compound, space group, system, method, remark, result
C54-TiSi2, -, [100]–[001] shear strain: +2.25%, GGA-PBEsol, -, DOS within ~0.2 eV of E_F 0.367 states/eV per atom; elastic strain energy 2.614 meV/atom; tangential stress 2.623 GPa
D022 NbAl3, -, ε_biax = +1% in the (110) plane, HISS, -, DOS within ~0.2 eV of E_F 0.117 states/eV per atom; elastic strain energy 3.533 meV/atom; avg. in-plane stress (+ = tension) 3.543 GPa
CuAl2-type Cr2B, -, under 3 GPa, r2SCAN-L, -, DOS within ~0.2 eV of E_F 0.822 states/eV per atom
cubic TiCoPtZn, "F-43m, #216", lattice fixed to that of TiCoNiZn, LDA (VWN), -, DOS within ~0.2 eV of E_F 0.715 states/eV per atom; average Fermi velocity 2.900 10⁵ m/s; DOS spin polarization near E_F 2.22 %; largest on-site spin moment 0.431 μB
rhombohedral InBiS2, "R-3m, #166", ε_biax = +2.4% in the (0001) plane, LDA, -, DOS within ~0.2 eV of E_F 0.157 states/eV per atom; average Fermi velocity 10.28 10⁵ m/s
Ca2CuGe2, C2/m, -, BEEF-vdW, -, DOS within ~0.2 eV of E_F 0.327 states/eV per atom
cubic HfVIr6, "Fm-3m, #225", -, GGA-PBEsol, -, DOS within ~0.2 eV of E_F 0.534 states/eV per atom
trigonal GeHfS2Te2, "P-3m1, #164", -, HSE, -, DOS within ~0.2 eV of E_F 0.202 states/eV per atom
cubic TaRuFeIn, "F-43m, #216", -, LDA, -, DOS within ~0.2 eV of E_F 0.243 states/eV per atom; average Fermi velocity 2.261 10⁵ m/s
Nb2Se3, P21/m, -, r2SCAN+SOC, -, DOS within ~0.2 eV of E_F 0.453 states/eV per atom
monoclinic Sr2ZrNbO6, "C2/m, #12", -, optB88-vdW, -, DOS within ~0.2 eV of E_F 0.249 states/eV per atom
monoclinic Ce3Co2Zn2, "C2/m, #12", under 6 GPa, SOGGA, -, DOS within ~0.2 eV of E_F 1.468 states/eV per atom
orthorhombic TiCuAl, "Imma, #74", -, HSE, -, DOS within ~0.2 eV of E_F 0.359 states/eV per atom; DOS spin polarization near E_F 12.18 %; largest on-site spin moment 1.174 μB
tetragonal NiCuAl2, "P4/mmm, #123", ε_biax = +1% in the (001) plane, LAK, -, DOS within ~0.2 eV of E_F 0.234 states/eV per atom; average Fermi velocity 9.157 10⁵ m/s
BaBiO3, Pm-3m, -, GGA-PBEsol, -, DOS within ~0.2 eV of E_F 0.162 states/eV per atom; total-energy difference E − E_C2/m 32.49 meV/atom
CeZnGe, P63/mmc, -, GGA-PBEsol, -, DOS within ~0.2 eV of E_F 2.648 states/eV per atom; DOS spin polarization near E_F 64.12 %; G_VRH 62.47 GPa; Young's modulus (Voigt–Reuss–Hill average) 148.1 GPa; C11 184.4 GPa; C12 41.48 GPa
tetragonal CoNi3Ge2, "P4mm, #99", "under biaxial strain of +2.4% in the (001) plane, other dimensions fixed", LAK, -, DOS within ~0.2 eV of E_F 0.742 states/eV per atom; elastic strain energy 15.72 meV/atom; avg. in-plane stress (+ = tension) 7.681 GPa
Ru2CoPt4Cu, P4/mmm, -1% biaxial strain in the (001) plane, r2SCAN-L, -, DOS within ~0.2 eV of E_F 0.949 states/eV per atom; DOS spin polarization near E_F -17.69 %; largest on-site spin moment 1.980 μB
rhombohedral EuCa6, "R-3, #148", "under biaxial strain of +2.4% in the (0001) plane, other dimensions fixed", HSE, "doubtful: the average over energy may be far from the value at the Fermi level itself, and can even change the other way", DOS within ~0.2 eV of E_F 1.002 states/eV per atom
orthorhombic Ni5B2, "Cmmm, #65", -, GGA-PBEsol, -, "DOS within ~0.2 eV of E_F 0.938 states/eV per atom; DOS spin polarization near E_F -21.84 %; largest on-site spin moment 0.380 μB; MAE per atom (> 0 for easy axis) -0.020 meV/atom; volumetric magnetocrystalline anisotropy K_mc (positive for easy axis, negative for easy plane) -0.356 MJ/m³; m_L (most magnetic element) 0.015 μB"
tetragonal TiAu2, "I4/mmm, #139", [100]–[001] shear strain: +3.6%, r²SCAN, -, DOS within ~0.2 eV of E_F 0.456 states/eV per atom; average Fermi velocity 3.360 10⁵ m/s; DOS spin polarization near E_F 44.10 %; largest on-site spin moment 0.404 μB; elastic strain energy 5.070 meV/atom; tangential stress 2.643 GPa
Ti2Rh2ZnCu, C2/m, -, WC, -, DOS within ~0.2 eV of E_F 0.671 states/eV per atom
tetragonal Mg4Ag3, "I4/mmm, #139", -, AM05, -, DOS within ~0.2 eV of E_F 0.271 states/eV per atom
trigonal CaScMn2Ge2, "P-3m1, #164", -, AM05, -, DOS within ~0.2 eV of E_F 0.780 states/eV per atom; DOS spin polarization near E_F -56.35 %; largest on-site spin moment 3.221 μB